We ran self-consistent phonons (a learned potential corrected by r2SCAN, on DFT's structure as the potential relaxed it when warm) on tetragonal CsGa₂OF₅ (I4₁md, tetragonal) (temperature: 300) and found that its lowest static mode wavenumber in the superlattice at 300 K from SCPH using an r2SCAN-corrected machine-learned force field is 35 cm⁻¹, its static frequency of the softest cell-doubling mode at 300 K (SCPH, r2SCAN-corrected potential) is 35 cm⁻¹, its static-limit frequency of the softest q = 0 optical phonon at 300 K from SCPH with a machine-learned force field corrected to r²SCAN is 52 cm⁻¹, its lowest optical phonon frequency at q = 0 in the static limit, if the mode is polar, at 300 K from SCPH with a machine-learned potential corrected to r2SCAN is 52 cm⁻¹, its anharmonicity measure σ at 300 K from SCPH with an r2SCAN-corrected potential is 0.26 and its SCPH atomic volume at 300 K using an r2SCAN-corrected potential is 14.60 Å³/atom.
We ran r²SCAN on AcRhF6 (R-3) and found that its theoretical direct band gap is 2.77 eV.
We ran r²SCAN on tetragonal Si₈BSb (I4̄, tetragonal) and found that its volume per atom is 19.4 Å³/atom.
We ran r²SCAN on cubic sodium lithium phosphide Na₂LiP (F4̄3m, cubic) and found that its E_f is -0.51 eV/atom.
When AlNS2Cl6 (Imm2) is calculated with HSE06+D3, the theoretical direct band gap is 2.79 eV, the crystal density is 1.75 g/cm^3 and the energy relative to competing phases is 116 meV/atom.
When cubic rubidium molybdenum oxide RbMoO₃ (Pm3̄m, cubic) is calculated with r²SCAN, the intermediate-to-maximum principal plasma frequency ratio is 1 and the color coordinate difference a* − b* is 74.
We ran r²SCAN on rhombohedral lithium tin oxide Li₈SnO₆ (R3̄, rhombohedral) and found that its highest hole effective mass in any crystal direction is 5.99 m0, its splitting between the top two valence bands at the VBM is 0.22 eV, its minimum interband spacing to the next-higher band over near-edge electron states is 3.50 eV and its smallest energy separation to the next band among states near the valence band maximum is 0.00 eV.
When trigonal LuYCBr₂ (P3m1, trigonal) is calculated with HSE06+D3, the volume per atom is 22.1 Å³/atom.